{"formula": "film of tetragonal IrO2(101) on trigonal SrGeTeO6(11-20)", "xc": "r2SCAN+rVV10 with HSE06 band edges", "remark": "this method failed a lab check: a barrier's change between two metals on one substrate", "Schottky barrier to the conduction band [eV]": 2.69, "Schottky barrier to the valence band [eV]": 2.56}
{"formula": "cubic RbI(100)/tetragonal SrMoO4(001) stack", "xc": "r2SCAN+rVV10 with HSE06 band edges", "VBO (RbI − SrMoO4) [eV]": 1.87, "CBO (RbI − SrMoO4) [eV]": 1.30}
{"formula": "cubic NdPt2(100)/TiO2(112) [I41/amd]", "xc": "r2SCAN+rVV10", "shortest nearest-neighbor distance across the interface [Å]": 2.33, "interface dipole barrier [eV]": -2.32}
{"formula": "cubic YPt2(111)/monoclinic Nb2O5(100)", "xc": "r2SCAN+rVV10", "remark": "this method failed a lab check: work of separation", "ideal work of separation (W_sep) [J/m2]": 3.03}
{"formula": "cubic Rh(111)/rhombohedral ZnPdF6(01-12)", "xc": "r2SCAN+rVV10", "remark": "this method failed a lab check: work of separation", "ideal work of separation (W_sep) [J/m2]": 2.18}
{"formula": "Sc4SbTe4", "sg": "C2/m", "xc": "r2SCAN+rVV10", "mean atomic volume [Å³ per atom]": 27.5}
{"formula": "film of cubic ThTe(100) on tetragonal Ca4Bi2O(001)", "xc": "r2SCAN+rVV10 with HSE06 band edges", "remark": "this method failed a lab check: a barrier's change between two metals on one substrate", "Schottky barrier to the conduction band [eV]": 0.0330, "Schottky barrier to the valence band [eV]": 0.890}
{"formula": "tetragonal V5Si3(100)/hexagonal WC(10-10)", "xc": "r2SCAN+rVV10", "ideal work of separation (W_sep) [J/m2]": 5.36, "shortest nearest-neighbor distance across the interface [Å]": 1.96, "contact potential difference [eV]": -1.68}
{"formula": "film of CuZn(110) on N-terminated TaN(10−12) (tungsten carbide structure)", "xc": "r2SCAN+rVV10", "separation work [J/m2]": 1.74, "adhesion work (no more than twice the surface energy of the metal) [J/m2]": 1.74, "Young contact angle θ_Y [deg]": 85.6, "film–substrate separation [Å]": 1.49}
{"formula": "Fm-3m K2S(110) on P21/c As2Se3(010)", "xc": "r2SCAN+rVV10 with HSE06 band edges", "VBO (K2S − As2Se3) [eV]": -0.511, "CBO (K2S − As2Se3) [eV]": 0.880}
{"formula": "Sc3MgIn4", "sg": "I4/mmm", "xc": "r2SCAN meta-GGA", "mean atomic volume [Å³ per atom]": 22.1}
{"formula": "cubic YP(100)/tetragonal Bi2OS2(001)", "xc": "r2SCAN+rVV10", "shortest nearest-neighbor distance across the interface [Å]": 2.88, "interface dipole barrier [eV]": -0.462}
{"formula": "hexagonal BN(0001)/monoclinic PbTi3O7(001) stack", "xc": "r2SCAN+rVV10 with HSE06 band edges", "VBO (BN − PbTi3O7) [eV]": 0.136, "CBO (BN − PbTi3O7) [eV]": 2.37}
{"formula": "tetragonal InGaAs2(001) [zincblende (100)]/cubic MgO(100) stack", "xc": "r2SCAN+rVV10 with HSE06 band edges", "VBO (InGaAs2 − MgO) [eV]": 3.08, "CBO (InGaAs2 − MgO) [eV]": -3.06}
{"formula": "cubic GaP(110)/monoclinic Nb2O5(100) stack", "xc": "r2SCAN+rVV10 with HSE06 band edges", "VBO (GaP − Nb2O5) [eV]": 2.58, "CBO (GaP − Nb2O5) [eV]": 0.684}
{"formula": "hexagonal V2AlC(10-10)/cubic MgAg(110)", "xc": "r2SCAN+rVV10", "ideal work of separation (W_sep) [J/m2]": 1.70, "shortest nearest-neighbor distance across the interface [Å]": 2.31, "contact potential difference [eV]": 0.211}
{"formula": "P63/mmc BN(0001) on R-3m Bi2Te2Se(0001)", "xc": "r2SCAN+rVV10", "ideal work of separation (W_sep) [J/m2]": 0.284, "shortest nearest-neighbor distance across the interface [Å]": 3.68, "interface dipole barrier [eV]": -0.235}
{"formula": "orthorhombic OsP2(101)/orthorhombic BaTiO3(100) stack", "xc": "r2SCAN+rVV10 with HSE06 band edges", "VBO (OsP2 − BaTiO3) [eV]": 2.45, "CBO (OsP2 − BaTiO3) [eV]": 0.307}
{"formula": "film of TiN(001) on Ta-terminated Ta2AlC(0001) (211 MAX type)", "xc": "r2SCAN+rVV10", "separation work [J/m2]": 2.84, "adhesion work (no more than twice the surface energy of the metal) [J/m2]": 2.84, "Young contact angle θ_Y [deg]": 53.6, "film–substrate separation [Å]": 2.16}
{"formula": "cubic Al(100)/cubic Bi2Ir2O7(100), lattice match 3", "xc": "r2SCAN+rVV10", "ideal work of separation (W_sep) [J/m2]": 4.38, "shortest nearest-neighbor distance across the interface [Å]": 1.72, "contact potential difference [eV]": -0.232}
{"formula": "tetragonal CuAl2(110)/cubic Ni3Si(100), lattice match 3", "xc": "r2SCAN+rVV10", "ideal work of separation (W_sep) [J/m2]": 4.85, "shortest nearest-neighbor distance across the interface [Å]": 2.25, "contact potential difference [eV]": -0.523}
{"formula": "film of cubic Al(111) on orthorhombic Si2N2O(010), lattice match 3", "xc": "r2SCAN+rVV10 with HSE06 band edges", "remark": "this method failed a lab check: a barrier's change between two metals on one substrate", "Schottky barrier to the conduction band [eV]": 4.13, "Schottky barrier to the valence band [eV]": 2.52}
{"formula": "cubic GaAs(110)/cubic PbSe(100) stack", "xc": "r2SCAN+rVV10 with HSE06 band edges", "VBO (GaAs − PbSe) [eV]": -0.236, "CBO (GaAs − PbSe) [eV]": 0.759}
{"formula": "F-43m AlAs(110) on Fd-3m ZnGa2O4(100), fit 2", "xc": "r2SCAN+rVV10 with HSE06 band edges", "VBO (AlAs − ZnGa2O4) [eV]": 3.66, "CBO (AlAs − ZnGa2O4) [eV]": 1.22}
{"formula": "trigonal Se(10-10)/rhombohedral Ba3P2O8(0001)", "xc": "r2SCAN+rVV10", "ideal work of separation (W_sep) [J/m2]": 0.345, "shortest nearest-neighbor distance across the interface [Å]": 2.96, "interface dipole barrier [eV]": 0.860}
{"formula": "P63/mmc NiSb(10-10) on F-43m AlSb(110)", "xc": "r2SCAN+rVV10 with HSE06 band edges", "remark": "this method failed a lab check: a barrier's change between two metals on one substrate", "Schottky barrier to the conduction band [eV]": 1.03, "Schottky barrier to the valence band [eV]": 0.520}
{"formula": "I41md NbP(103) on Cc Cu2SiSe3(010)", "xc": "r2SCAN+rVV10", "remark": "this method failed a lab check: work of separation", "ideal work of separation (W_sep) [J/m2]": 0.954}
{"formula": "film of tetragonal TaAs(101) on orthorhombic SiSe2(010)", "xc": "r2SCAN+rVV10 with HSE06 band edges", "remark": "this method failed a lab check: a barrier's change between two metals on one substrate", "Schottky barrier to the conduction band [eV]": 0.565, "Schottky barrier to the valence band [eV]": 2.09}
{"formula": "cubic PtAs2(100)/hexagonal InGaO3(11-20)", "xc": "r2SCAN+rVV10", "ideal work of separation (W_sep) [J/m2]": 1.28, "shortest nearest-neighbor distance across the interface [Å]": 1.79, "interface dipole barrier [eV]": 1.23}
{"formula": "R-3m Bi2Se3(0001) on P63/mmc MoS2(0001)", "xc": "r2SCAN+rVV10", "ideal work of separation (W_sep) [J/m2]": 0.261, "shortest nearest-neighbor distance across the interface [Å]": 3.31, "interface dipole barrier [eV]": -0.0475}
{"formula": "orthorhombic ZnAs(001)/trigonal CaMg2As2(0001)", "xc": "r2SCAN+rVV10", "ideal work of separation (W_sep) [J/m2]": 0.839, "shortest nearest-neighbor distance across the interface [Å]": 2.51, "interface dipole barrier [eV]": 1.53}
{"formula": "cubic Ra(100)/cubic CdO(100)", "xc": "r2SCAN+rVV10", "remark": "this method failed a lab check: work of separation", "ideal work of separation (W_sep) [J/m2]": 1.11}